Within r²SCAN, Sn3Ge5 [Ama2] is found to have a net magnetic moment μ of 0.00 μB per atom.
Within r²SCAN+rVV10, GeSiS [C2/c] is found to have a net magnetic moment μ of 0.00 μB per atom.
Ca2Fe3RhAs4 [P42/mcm] was studied in r²SCAN, where its volumetric mass density equals 5.90 g/cm³, its energy relative to competing phases equals 79 meV atom⁻¹, its cohesive energy per atom equals 4.12 eV per atom and its total density of states (TDOS) at EF equals 0.44 per eV per atom.
Co2NiZnGa2 [P-3m1] was studied in r²SCAN, where its modulus of rigidity equals 82 GPa and its Young modulus equals 211 GPa.
BiCuTiO4 [Pc] was studied in r²SCAN+rVV10, where its atomic volume equals 12.8 Å³ per atom.
Within r²SCAN+U, Ni2IrO5 [C2/c] is found to have a formation energy per atom of -1.01 eV per atom.
Within r²SCAN, MoCrAl4 [Pmmm] is found to have an atomic volume of 15.0 Å³ per atom.
Within r²SCAN+rVV10, MgZr2SnO6 [P21/c] is found to have a formation energy per atom of -3.11 eV per atom.